Computed values

HSE06 predicts that Au_Si-Sb_Si in Si-I (charge -1, spin 1/2, about Cs symmetry, nucleus: Si with 4 Si at 2.32 to 2.36 Å, 3.84 Å from the atom with the most spin, mean of 2 alike) (remark: the isotropic part lacks core polarization) has an isotropic ²⁹Si hyperfine coupling a of -18.3 MHz and an axial ²⁹Si hyperfine coupling b (A∥ = a + 2b) of -2.47 MHz. HSE06 predicts that C_Si-Cl_C in 4H-SiC (4H polytype, charge 0, spin 1/2, on the hexagonal site of C and the quasi-cubic site of Si, about Cs symmetry, nucleus: Si with 3 C at 1.83 Å, 1 Cl at 2.51 Å and 2 Si at 2.64 to 2.65 Å, with the most spin) (remark: the isotropic part lacks core polarization) has an isotropic ²⁹Si hyperfine coupling a of -129 MHz and an axial ²⁹Si hyperfine coupling b (A∥ = a + 2b) of -46.3 MHz. HSE06 predicts that C_O-K_i in quartz (SiO2) [P3_221] (charge 0, spin 1/2, about C1 symmetry, nucleus: Si with 3 O at 1.60 to 1.64 Å and 1 C at 1.84 Å, 1.84 Å from the atom with the most spin) (remark: the isotropic part lacks core polarization) has an isotropic ²⁹Si hyperfine coupling a of 41.9 MHz and an axial ²⁹Si hyperfine coupling b (A∥ = a + 2b) of -1.26 MHz. PBEsol on HSE06 geometries gives Sc on Si's site in beta-Si3N4 [P63/m] (charge 0, spin 1/2, about Cs symmetry, nucleus: Si with 4 N at 1.71 to 1.74 Å, 1.74 Å from the atom with the most spin, the lower in isotropic coupling's size of 2 such) (remark: the isotropic part lacks core polarization) an isotropic ²⁹Si hyperfine coupling a of 14.6 MHz and an axial ²⁹Si hyperfine coupling b (A∥ = a + 2b) of 0.34 MHz.